Simulation summary

BEEF-vdW gives the lanthanum yttrium oxide LaY3O (P4/mmm) (remark: doubtful: the cell and its end members may not have kept one structure) a mixing energy relative to La4O and Y4O in the Pm-3m structure of -19.35 meV/atom.